Compound & Case & Functional & Remark & Result \\
\hline
monoclinic HfO2(010) between TiN(001) electrodes with 7.5 more O per nm² & interstitial O (2.4 Å into the electrode from the electrode's outer plane; nearest its centre are O at 0.0 Å, Ti at 2.1 Å and Ti at 2.2 Å) in a stack & PBEsol on r2SCAN geometries & atoms' shifts narrowly missed their lab check; one small model of the interface; includes a wider rearrangement of the stack & average initial-state N 1s BE shift due to the defect for the 4 atoms in the higher-valued of 2 groups 2.9 Å from its center -0.04 eV; initial-state ΔBE(N 1s) due to the defect (avg. of 4 atoms, 3.0 Å from defect center) -0.01 eV \\
SiO2 on Si3N4 & Si dangling bond (backed by three N) with B in place of the Si (charge -2; 6.6 Å into the amorphous Si3N4 from the interface; nearest its centre are B at 0.0 Å, N at 1.5 Å and N at 1.5 Å) in a stack & PBEsol on HSE06 geometries & atoms' shifts narrowly missed their lab check; one small model of the interface; its carriers may lie in a trap of the stack's own & initial-state N 1s core-level shift (CLS) in binding energy due to the defect for a single atom at 1.5 Å from its centre (3rd highest in value of 3 inequivalent sites there) -1.08 eV; defect-induced ΔE$_B$(N 1s) (initial state, one atom 1.5 Å from the defect center, 2nd highest of 3 distinct values there) -0.81 eV; defect-induced chemical shift of the nitrogen 1s binding energy (initial state, one atom, highest value among 3 environments at 1.5 Å from the defect centre) -0.66 eV; defect-induced initial-state N 1s core-level shift for one atom 2.4 Å from the defect center -0.89 eV; defect-induced initial-state Si 2p core-level shift for one atom 2.6 Å from the defect center -1.03 eV; initial-state Si 2p binding-energy shift caused by the defect (one atom 2.8 Å from the defect's centre, the 4th highest in value of 4 sorts there) -1.54 eV \\